Simulation summary

With r2SCAN, we obtain for La2ScAg3 intermetallic (space group P4/mmm, No. 123) a ħω_p (intraband, unscreened) of 4.46 eV, a smallest principal Drude plasma energy ħω_p of 3.56 eV, a lowest bulk plasmon energy of 10.80 eV, a −ε1/ε2 at 633 nm of 0.38, an opaque-surface solar absorptance α_sol of 39 % and a visible transmittance T_vis at a film thickness of 10 nm of 36 %.